Simulation summary

Formula; Symmetry; Case; Functional; Remark; Specific surface energy [J/m^2]; experiment
Cs2YAgF6; Fm-3m; (110) surface, 6.6 Å film; rev-vdW-DF2; doubtful: it includes the strain energy of another functional's geometry; 0.37; -
L12 TiPt3; Pm-3m; (111) surface, 13.5 Å film; LDA; doubtful: it includes the strain energy of another functional's geometry; 2.17; -
MgGeN2 (11-20) surface; P3m1; 9.7 Å thin film; GGA-PBE; -; 1.01; -
ordered Zr0.5Ti0.5N (110) surface; P4/mmm; 6.6 Å thin film; LDA (VWN); doubtful: it includes the strain energy of another functional's geometry; 1.67; -
CrN (11-20) surface; P-6m2; 6.6 Å thin film; GGA-PBE; doubtful: it includes the strain energy of another functional's geometry; 2.58; -
ordered Zr0.5Ti0.5Si (010) surface; Pmc2_1; 15.4 Å thin film; GGA-PBEsol; -; 2.54; -
In (001) surface; Cmce; 7.6 Å thin film; PBE+D3(BJ); doubtful: it includes the strain energy of another functional's geometry; 0.39; In (I4/mmm): mean surface energy 0.63 J/m² (generally measured just below the melting point)
LuOF (0001) surface; R-3m; 6.2 Å thin film; SevenNet-l3i5 (machine-learned potential); -; 1.12; -
CaFe2P2 (100) surface; I4/mmm; 3.8 Å thin film; GGA-PBEsol; -; 1.98; -
rock-salt ZrN; Fm-3m; (110) surface, 4.8 Å film; GGA-PBEsol; -; 2.98; -
BaCu2As2 (100) surface; I4/mmm; 6.3 Å thin film; GGA-PBEsol; -; 0.90; -
galena (PbS); Fm-3m; (110) surface, 10.6 Å film; r²SCAN; doubtful: it includes the strain energy of another functional's geometry; 0.54; -